{"compound": "FeMg2O3", "space_group": "C2/m", "method": "r²SCAN+U", "computed Eg [eV]": 1.7}
{"compound": "LiOCN", "space_group": "Cm", "method": "r²SCAN+rVV10", "computed Eg [eV]": 5.7}
{"compound": "MoVFeO7", "space_group": "P-1", "method": "r²SCAN+U", "enthalpy of formation [eV atom⁻¹]": -2.0}
{"compound": "ScCe2B6C3", "space_group": "P6/mmm", "method": "DFT (r2SCAN)", "net spin moment [μB/atom]": 0.0}